First-principles data

According to DFT-HSE06, a water interstitial (H2O or 2 OH) in a-InGaZnO4 (low density, 5.53 g cm⁻³) (at a site beside a void where it rests at charge 0 as two hydroxyls, with O bonded to Ga at 1.94 Å, In at 2.27 Å, and O bonded to Zn at 1.94 Å, In at 2.09 Å) (remark: a learned potential made the glass; not checked against measurements, and a related check on crystals missed; one site in one model) has an energy as two hydroxyls less that as the whole molecule of -0.51 eV.